Within r2SCAN meta-GGA, the Hg2ZnSTe2(11-20) surface in P3m1 (thickness t = 8.7 Å) is found to have an E_surf of 0.16 J/m^2.
Within MACE-MPA-0 (machine-learned potential), TaNb3Ti2C6 in C2/m is found to have a frequency of the lowest Γ-point optical mode (negative values denote imaginary frequencies) of 117.9 cm⁻¹.
Within HSE06 hybrid DFT, the Al5Se8(001) surface in F-43m (thickness t = 15.6 Å) is found to have a density of states within about 0.2 eV of the Fermi energy of 0.257 states/eV per atom.
Within HSE06 hybrid DFT, the LaPd2GaGe(100) surface in P4/nmm (thickness t = 4.3 Å) is found to have a density of states within about 0.2 eV of the Fermi energy of 0.506 states/eV per atom.
A neutral Mg-site vacancy (V_Mg) in MgAl2Se4 in P-42m (28-atom cell, chemical potentials of the pure elements) was studied in r2SCAN meta-GGA, where its defect formation energy equals 4.13 eV.
Within rVV10, InAlS3 in Cmc2_1 is found to have an effective mass of electrons of 0.24 m₀.
An ultrathin sheet of La2SnI2 in P-3m1 (layer count 2) was studied in rVV10, where its CBM depth below vacuum equals 4.36 eV.
Within WC, Ti replacing vanadium (Ti_V) in CaV2O6 (calcium metavanadate) in C2/m (1-in-6 replacement) is found to have a total spin magnetic moment of the cell of 1 μ_B and a largest on-site spin moment of 0.470 μ_B.